At the r²SCAN+rVV10//rev-vdW-DF2 level, the reaction BHBr* → BBr* + H* on W(110) (remark: not checked against measurements) shows an energy of reaction with all species adsorbed separately of -0.19 eV.
According to optB88-vdW//rev-vdW-DF2, Ir(CO)2(ads) → Ir(CO)(ads) + CO(ads) on mixed-terminated (Al/Ir) IrAl(110) (remark: this method puts whole depositions too far uphill) has an energy of reaction with all species adsorbed separately of 0.04 eV.
According to RPBE//rev-vdW-DF2, the conversion of Si3H8* + Cl* into SiH3SiH2SiH2* + HCl* on the Si-terminated IrSi(011) slab (bulk cell with b < a < c) (remark: not checked against measurements; an adsorbate has partly split) has an energy of reaction with all species adsorbed separately of -0.50 eV.
According to r²SCAN+rVV10, the reaction O-H* + Hf(NMe2)4 → O-Hf(NMe2)3* + HNMe2 (Hf(NMe2)4 = tetrakis(dimethylamido)hafnium) at a full inhibitor layer of 1,3-dimethylimidazol-2-ylidene (bound by IMe + H* → C5H9N2*; 0.7 per nm²) on a-SiO2 slab with 4.1 surface OH per nm² (1.45 nm² cell) (remark: not checked against measurements; one patch of a glass that a learned potential made; the slab has a lower form) has an energy of the adsorbed products relative to the separated reactants of -2.29 eV and a reaction energy to the fully separated products, referenced to the separated reactants of -2.12 eV.
At the HSE06-D3(BJ)//r²SCAN+rVV10 level, the reaction N-H* + PH2(tBu) → N-PH2* + isobutane (PH2(tBu) = (tert-butyl)phosphine) on amorphous Si2N2O (1.7 NH2/nm², 3.4 OH/nm², 3.4 NH/nm²) (1.18 nm² cell) (remark: not checked against measurements; its edge-sharing tetrahedra may be unusually reactive; one patch of a glass that a learned potential made; the slab has a lower form) shows an energy of the adsorbed products relative to the separated reactants of -0.49 eV, a reaction energy to the fully separated products, referenced to the separated reactants of -0.21 eV, a ΔE_rxn (separated reactants → separated products, surface annealed) of -0.35 eV and an energy required to desorb the gaseous product of 0.28 eV.
According to r²SCAN on r²SCAN+rVV10 geometries, the reaction Si-CH3 + HF → Si-F + CH4 of one molecule with one Si-CH3 bond in organosilicate glass (SiCOH) with one methyl group to each Si (modelled as Si22C22O33H66) (at one 1.84 Å bond picked as typical, with the attacked Si bonded to 3 O and 1 C, and the leaving C to 3 H and 1 Si at angles of 110°, 111° and 113° to the bond) (remark: the same calculation in r2SCAN+rVV10 missed its lab check on reaction energies; the glass is a bond-switching model) has an energy change on reaction (starting from the free gas and the empty glass, by-product lost to the gas phase, negative if energetically favoured) of -1.70 eV.
According to rev-vdW-DF2//r²SCAN+rVV10, the etch step *MoO2 + *F → MoO2F(g) (the Mo is an adatom, and takes F from the terrace) on Mo(110) with 0.9 F per nm² on its terrace (1.12 nm² cell) (remark: not checked against measurements) has a reaction energy to the adsorbed products, before desorption of 0.35 eV and a ΔE_rxn with the product adsorbed in its lowest-energy form found of -0.14 eV.
According to r²SCAN+rVV10//rev-vdW-DF2, CCCC(ads) → 2 C2(ads) on Ir(111) (remark: not checked against measurements) has an energy of reaction with all species adsorbed separately of -0.11 eV.